First-principles data

The (11-20) surface of SrTiSb2 in R-3m (8.2 Å film) was studied in DFT-PBEsol, where its work function equals 3.69 eV.
Within DFT-PBEsol, the (110) surface of Ti2V2GaS8 in Imm2 (4.8 Å film) is found to have a work function of 5.01 eV.
Within DFT-r2SCAN, the (110) surface of Ta2Ru in P4/mmm (6.7 Å film) is found to have a work function of 4.56 eV.
Within DFT-HSE06, a (010) surface slab of Sr$_{5}$Si$_{4}$ (ca. 7 Å thick, outermost strontium exchanged for calcium) (remark: doubtful: this k-mesh is coarse for a metal) is found to have a work function of 3.37 eV.
A (010)-oriented surface of La$_{3}$FeC$_{3}$ in Cmcm (10.6 Å thick film) was studied in HSE03 (remark: doubtful), where its work function equals 2.30 eV.
Within DFT-HSE06, the (100) surface of IrPdZnSn in I-4m2 (12.4 Å film) is found to have a work function of 4.52 eV.
Within DFT-PBEsol, the (100) surface of TaPd2Cu in I4/mmm (7.7 Å film) is found to have a work function of 4.91 eV.
A (110)-oriented surface of Heusler Co$_{2}$MnGa in Fm$\bar{3}$m (4.0 Å thick film) was studied in DFT-PBEsol, where its work function equals 4.68 eV.
A (010)-oriented surface of RuSb in Pnma (9.5 Å thick film) was studied in OFR2, where its work function equals 4.49 eV.
Within DFT-r2SCAN, a (101)-oriented surface of Th$_{2}$Ge in I4/mcm (6.9 Å thick film) is found to have a work function of 2.91 eV.
Within DFT-PBEsol, a (100)-oriented surface of LaNiAs$_{2}$ in P4/nmm (4.0 Å thick film) is found to have a work function of 4.28 eV.
Within DFT (LDA), Sn substituting for Bi in a sheet of SiBiTe3 (1 in 6) (remark: doubtful) is found to have a work function of 5.10 eV.
A (100) surface slab of Sr$_{2}$Ni$_{3}$ (~8 Å thick) was studied in DFT-PBEsol, where its work function equals 2.84 eV.
A neutral Mo vacancy (site 3 of 3) in a sheet of NbMo3S8 (36-atom cell) was studied in DFT-r2SCAN, where its work function equals 6.04 eV.
Within DFT-PBEsol, a (0001)-oriented surface of Ti$_{2}$Pd$_{2}$Sn in R$\bar{3}$m (14.2 Å thick film) is found to have a work function of 3.89 eV.
A (11$\bar{2}$0) surface slab of BaPdAgZn (ca. 9 Å thick, outermost silver exchanged for magnesium) was studied in DFT-HSE06, where its work function equals 2.97 eV.
Within r2SCAN+D4, a (001)-oriented surface of AuAl in P4/nmm (21.0 Å thick film) is found to have a work function of 4.15 eV.
Within r2SCAN+rVV10, the (100) surface of Y2NBi in P4/nmm (11.3 Å film) is found to have a work function of 3.34 eV.
A (001)-oriented surface of TiPt$_{2}$Zn$_{2}$ in C2/m (8.8 Å thick film) was studied in DFT-PBEsol, where its work function equals 4.72 eV.
Within DFT-PBEsol, a (110)-oriented surface of Sn$_{3}$Te in P4/mmm (6.1 Å thick film) is found to have a work function of 4.48 eV.
A (110)-oriented surface of Co$_{3}$Ga$_{2}$ in P4/mmm (4.0 Å thick film) was studied in DFT-HSE06 (remark: doubtful: the cells may be in different spin or electronic states, so their differences needn't come from the stated change), where its work function equals 4.34 eV.
A (110)-oriented surface of ThNiSi in I4$_{1}$md (7.1 Å thick film) was studied in DFT-PBEsol, where its work function equals 3.64 eV.
A (101) surface slab of Pd$_{4}$Si (ca. 9 Å thick, outermost palladium exchanged for gold) was studied in HSEsol, where its work function equals 4.91 eV.
Within BEEF-vdW, a (10$\bar{1}$1)-oriented surface of NbAu$_{4}$ in R$\bar{3}$m (10.0 Å thick film) is found to have a work function of 5.01 eV.